DFT results

Formula, Symmetry, System, Method, Result
Ta2Nb2CN3 (11-20) surface, P-3m1, 7.7 Å thick film, HSE12, WF 4.01 eV
BaTaRhO6 (11-20) surface, P312, 10.5 Å thick film, DFT-HSE06, CBM depth below vacuum 5.22 eV